Calculated properties

The N_O-N_O associate in zinc monoxide (ZnO) (charge +1, spin 1/2, about C1 symmetry, nucleus: Zn with 3 O at 1.95 to 2.00 Å and 1 Zn at 2.57 Å, 5.25 Å from the atom with the most spin) was studied in r2SCAN on HSE06 geometries (remark: this charge is never the stable one), where its quadrupole coupling eQVzz/h of ⁶⁷Zn equals 13.2 MHz and its net spin on the atom (in its Voronoi cell) equals 0.022 electrons.